First-principles data

With DFT-r2SCAN, we obtain for Al2CNSc6 in Fm-3m (uniaxial strain ε = -2.4% along [111]) an electrical resistivity at 300 K of 21 micro-ohm cm.